Computed values

Calculations on monoclinic Li$_{2}$NbO$_{6}$Ru (P2/c) with DFT (r2SCAN) yield a calculated bandgap energy of 1.27 eV.
Calculations on orthorhombic CdFe$_{2}$OTe$_{3}$ (Pmc2$_{1}$) with DFT (r2SCAN) yield a calculated bandgap energy of 0.36 eV.
Calculations on monoclinic Mn$_{2}$O$_{5}$Sn$_{2}$ (P2$_{1}$/c) with r2SCAN+U+rVV10 yield a calculated bandgap energy of 1.45 eV.
Calculations on HfSn3O5 (P21/c) with r2SCAN+rVV10 yield a calculated bandgap energy of 0.09 eV.
With DFT (r2SCAN), we obtain for tetragonal GeInSi (I4$_{1}$md) a calculated bandgap energy of 0.00 eV.
With DFT (r2SCAN), we obtain for monoclinic Mg$_{4}$PS$_{4}$Sc (Cm) a calculated bandgap energy of 1.94 eV.
With r2SCAN+rVV10, we obtain for tetragonal Au$_{3}$MoP$_{2}$ (P4/mmm) a calculated bandgap energy of 0.00 eV.
With r2SCAN+rVV10, we obtain for Ag2CoGe2Te5 (P21) a calculated bandgap energy of 0.00 eV.